First-principles data

LDA predicts that a CuPt-ordered Ga₀.₅Al₀.₅As(11-20) slab (R3m) (thickness t = 8.0 Å) has a CBM depth below vacuum of 4.26 eV. rSCAN gives the (110) surface of zinc-blende AlP (F-43m) (11.6 Å film) a CBM depth below vacuum of 4.51 eV. PBE predicts that a trigonal In₃PAs₂(11-20) slab (P3m1) (thickness t = 4.3 Å) has a CBM depth below vacuum of 3.57 eV. rVV10 predicts that an atomically thin sheet of orthorhombic silver nitrite (AgNO₂) (Imm2) (1L) has a CBM depth below vacuum of 5.33 eV.